Calculated properties

Within PET-OMat-S (machine-learned potential), tetragonal CoNiSi₄ (P4/mmm) (remark: without LO-TO splitting) is found to have a highest Γ-point phonon frequency of 382 cm^-1.

Within DFT (r2SCAN), rhombohedral YTaAg₂Cu₈ (R3m) (+2% biaxial strain in the (0001) plane, other dimensions held) is found to have an average distance from each atom to its closest neighbor of 2.578 Å, a shortest center-to-vertex distance in the Y coordination polyhedron of 2.935 Å and a longest Y–neighbour distance in the first coordination sphere of 3.101 Å.

rhombohedral InAlAsSb (R3m) was studied in DFT (PBEsol) (remark: without LO-TO splitting), where its highest Γ-point phonon frequency equals 344 cm^-1.

Within HSE06@PBE, hexagonal GeSiO₄ (P6̄m2) is found to have a calculated bandgap of 6.2 eV.